amorphous InGaZnO4 of low density (5.53 g/cm³), Ga atom (bonded to 4 O; 3.01 Å from the defect) at interstitial H (charge -1; as a hydroxyl; nearest metals Ga at 2.3 Å, Ga at 2.4 Å, Ga at 3.0 Å, Ga at 3.0 Å and Ga at 3.1 Å)
functional: LAK on r²SCAN geometries
remark: such values missed their lab check; a learned potential made the glass; metals trap two of the electrons, and in HSE06 such forms are almost never as stable as charge +1; includes a lasting rearrangement of the glass
⁷¹Ga NMR quadrupolar coupling parameter C_Q: -14.1 MHz